Simulation summary

According to DFT (r2SCAN), Sn substituting for As (site 2 of 2) in Cs2As3 (Fmmm) (1 in 18) has an energy of substitution of 0.7 eV.
According to DFT-LDA, neutral antisite Ga on the Al sublattice (site 2 of 3) in ordered Sc0.125Ga0.5Al0.375N (Cm) (calculated in a cell of 32 atoms) has a calculated max. energy gap near E_F of 2.759 eV and a calculated electronic gap between occupied and empty levels of 2.759 eV.
According to DFT (r2SCAN), a (11-20)-oriented film of Sr2BiI (roughly 10 angstroms thick, using the ordered phase's crystallographic axes, outermost bismuth atoms replaced by arsenic) has a calculated lowest direct bandgap of 1.416 eV.
At the DFT (PBEsol) level, a (10-10)-oriented ordered Ta0.5Nb0.5N surface (P-62m) (14.6 Å thick film) shows a work function of 4.3 eV.
According to HSE12s, a neutral vacancy on the Zn sublattice in CaPt2ZnSi (P4/nmm) (calculated in a cell of 30 atoms) has a DOS within ~0.4 eV of E_F of 0.376 states/eV per atom.
At the DFT (PBEsol) level, a Si substitutional on C (site 3 of 3) in Zr8C4O (P-4m2) (1 out of 8) shows a DOS within ~0.4 eV of E_F of 0.573 states/eV per atom.
At the DFT (r2SCAN) level, a (110)-oriented W5RuIr4 surface (P4/mmm) (7.8 Å thick film) shows a work function of 4.8 eV.
According to hybrid DFT (HSE06), Y3FeAl3Sn2 (P-62m) has a DOS within ~0.4 eV of E_F of 0.241 states/eV per atom.
At the hybrid DFT (HSE06) level, PdNiSn2 (P-3m1) shows a DOS within ~0.2 eV of E_F of 0.404 states/eV per atom and a Fermi-surface average of v_F of 9.355 10⁵ m/s.
At the r2SCAN+D3(BJ)-ATM level, a neutral Pd vacancy (site 1 of 5) in ZrPd12Bi3 (P4/mmm) (32-atom cell, from the pure elements) (remark: doubtful: it includes the strain energy of another functional's geometry) shows an E_f of 2.2 eV.
At the WC level, the (111) surface of MgGa3 (Pm-3m) (11.9 Å film) shows a DOS within ~0.2 eV of E_F of 0.370 states/eV per atom.
At the DFT (r2SCAN) level, Sc3Zr5N8 (R-3m) shows a DOS within ~0.4 eV of E_F of 0.265 states/eV per atom.
At the DFT (r2SCAN) level, Te substituting for Sb (site 4 of 5) in Al6AsSb5 (Cm) (1 in 30) (remark: doubtful) shows an energy of substitution of 0.5 eV.
At the r2SCAN+SOC level, a neutral Ti-on-V antisite (site 4 of 4) in Ti2V8GeSi5 (P1) (32-atom cell) shows a DOS within ~0.4 eV of E_F of 0.749 states/eV per atom.
At the DFT (r2SCAN) level, a (001)-oriented YRe4Si2 surface (P42/mnm) (4.1 Å thick film) shows a mean distance to the closest neighbouring atom of 2.476 Å, an extent of the slab's atomic coordinates along the surface normal of 2.322 Å and a minimum distance between any two atoms of 2.396 Å.
At the HISS level, Li substituting for Nb in 1T-NbS2 (P-3m1) (1 in 9) shows a DOS within ~0.4 eV of E_F of 0.327 states/eV per atom.